Computed values

crystal	case	method	remark	Bader charge of the Al atom [e]	total Bader charge of the ligands [e]	outward displacement of the Al atom [Å]	length of the Al atom's shortest bond to the surface [Å]	number of the Al atom's remaining bonds to the surface
sixfold-coordinated site on the α-AlF3 (01-12) surface	top Al atom (originally bonded to 6 F) carrying 2 py (py = pyridine), 1.92 nm² surface cell	r2SCAN+rVV10	a state may be metastable	2.62	0.15	2.16	1.90	3